Computed values

Task: estimate the LDA result for a neutral Ga vacancy (next to 4 As) in Ga2AlAs2Sb [Imm2] (30-atom cell, from the pure elements) (remark: doubtful).
Answer: ΔEf 3.22 eV

Q: What does PBE give for a neutral Ni vacancy (next to 2 In, 6 Ni and 3 Sb) in Ni4InSb [P-6m2] (36-atom cell, from the pure elements)?
A: The ΔEf is -0.27 eV.

Q: What does SevenNet-0 (machine-learned potential) give for a neutral O vacancy (next to 2 Al and 1 Ta) in AlTaO4 [Pbcn] (48-atom cell, from the pure elements)?
A: The ΔEf is 5.10 eV.

Task: estimate the PET-OMAD-S+D3(BJ) (machine-learned potential) result for a neutral missing Se atom (v_Se) in tetragonal ordered CdTe0.5Se0.5 [P-4m2] (32-atom cell, from the pure elements).
Answer: ΔEf 2.64 eV

Q: What does optB88-vdW give for a neutral missing S atom (v_S) in trigonal HfSSe [P3m1] (27-atom cell, from the pure elements) (remark: doubtful: it includes the strain energy of another functional's geometry)?
A: The ΔEf is 4.44 eV.

Q: What does PET-OMat-S (machine-learned potential) give for a neutral C vacancy (next to 4 Nb and 2 Ti) in TiNbC2 [P4/mmm] (32-atom cell, from the pure elements)?
A: The ΔEf is 0.35 eV.

Task: estimate the rVV10 result for the neutral H interstitial (H_i) in rucklidgeite (PbBi2Te4) (28-atom cell, from the pure elements).
Answer: ΔEf 1.22 eV

Task: estimate the r²SCAN result for a neutral Al-on-B antisite defect (Al_B) in MoAlB MAB phase (30-atom cell, from the pure elements).
Answer: ΔEf 2.74 eV

Q: What does SevenNet-l3i5 (machine-learned potential) give for the neutral H interstitial (H_i) in hexagonal graphite (carbon) (36-atom cell, from the pure elements) (remark: doubtful: it includes the strain energy of another functional's geometry)?
A: The ΔEf is 1.08 eV.

Task: estimate the r²SCAN+rVV10 result for a neutral missing Y atom (v_Y) (site 2 of 2) in rhombohedral yttrium scandium aluminum oxide (Y2ScAlO6) [R3] (40-atom cell, from the pure elements).
Answer: ΔEf 13.63 eV

Q: What does r²SCAN+rVV10 give for a neutral missing Pd atom (v_Pd) in ThCr2Si2-type LaPd2As2 (25-atom cell, from the pure elements) (remark: doubtful: it includes the strain energy of another functional's geometry)?
A: The ΔEf is 0.65 eV.

Q: What does PBE give for a neutral Ge vacancy in GeO2 [P43212] (24-atom cell, O-rich)?
A: The ΔEf is 6.46 eV.

Q: What does r²SCAN+rVV10 give for a neutral missing O atom (v_O) (site 1 of 3) in orthorhombic tungsten iridium oxide (WIr3O8) [Cmmm] (24-atom cell, from the pure elements) (remark: doubtful: it includes the strain energy of another functional's geometry)?
A: The ΔEf is 3.96 eV.

Task: estimate the SevenNet-0 (machine-learned potential) result for a neutral Mo-on-Cr antisite defect (Mo_Cr) in hexagonal molybdenum chromium carbide (MoCrC2) [P63/mmc] (32-atom cell, from the pure elements).
Answer: ΔEf -0.33 eV

Task: estimate the r²SCAN result for a neutral missing Ba atom (v_Ba) in tetragonal BFN (Ba2FeNbO6) [P4/mmm] (30-atom cell, from the pure elements) (remark: not the ground state; doubtful: it includes the strain energy of another functional's geometry).
Answer: ΔEf 7.01 eV

Task: estimate the SCAN result for a neutral missing Mg atom (v_Mg) in trirutile magnesium tantalate (36-atom cell, from the pure elements) (remark: doubtful: it includes the strain energy of another functional's geometry).
Answer: ΔEf 9.96 eV

Task: estimate the RPBE result for the neutral H interstitial (H_i) in tetragonal vanadium niobium oxide (VNbO4) [P-421m] (24-atom cell, from the pure elements) (remark: doubtful: it includes the strain energy of another functional's geometry).
Answer: ΔEf 0.70 eV

Q: What does MACE-MPA-0+D3(BJ) (machine-learned potential) give for a neutral Te-on-S antisite (site 2 of 2) in Cd3SSeTe [P3m1] (36-atom cell, from the pure elements)?
A: The ΔEf is 0.53 eV.

Task: estimate the SevenNet-l3i5+D3(BJ) (machine-learned potential) result for a neutral missing In atom (v_In) (next to 1 As and 3 P) in trigonal In3PAs2 [P3m1] (24-atom cell, from the pure elements).
Answer: ΔEf 2.49 eV

Q: What does PET-OMAD-S (machine-learned potential) give for a neutral missing C atom (v_C) (next to 6 Ta) in trigonal tantalum titanium carbide (Ta2TiC3) [P-3m1] (24-atom cell, from the pure elements)?
A: The ΔEf is 0.69 eV.

Task: estimate the PET-OMat-S (machine-learned potential) result for a neutral Hf vacancy in monoclinic HfO2 [P21/c] (24-atom cell, Hf-rich).
Answer: ΔEf 16.25 eV

Q: What does SCAN give for a neutral Li-on-In antisite defect (Li_In) in cubic Li-In compound LiIn [Pm-3m] (32-atom cell, In-rich) (remark: doubtful: it includes the strain energy of another functional's geometry)?
A: The ΔEf is 1.05 eV.

Q: What does MACE-MPA-0+D3(BJ) (machine-learned potential) give for a neutral Bi-on-Se antisite in a sheet of BiSbSeTe2 (20-atom cell, from the pure elements)?
A: The ΔEf is 1.51 eV.

Q: What does BLYP give for the neutral H interstitial (H_i) in rutile (titania) (24-atom cell, O-rich) (remark: doubtful: it includes the strain energy of another functional's geometry)?
A: The ΔEf is 0.65 eV.